compound	case	method	remark	net Bader charge on the adsorbate [e]	work function change on adsorption [eV]	highest harmonic wavenumber of the adsorbate [cm-1]
HCOOH adsorbed on Mo(110) precovered with 5.3 Cl per nm²	1.12 nm² cell	rev-vdW-DF2	the layer rearranges into a higher form than its reference, and a lower one may exist	-0.96	-0.19	3449